Simulation summary

PBEsol gives AlB2N3 (space group Imm2, No. 44) (under uniaxial strain of -0.5% in the [010] direction) (remark: without LO-TO splitting) a top optical phonon of 945 cm⁻¹.

PBEsol+D3(BJ) predicts that KHI2 (space group I4/mcm, No. 140) (remark: without LO-TO splitting) has a top optical phonon of 1072 cm⁻¹.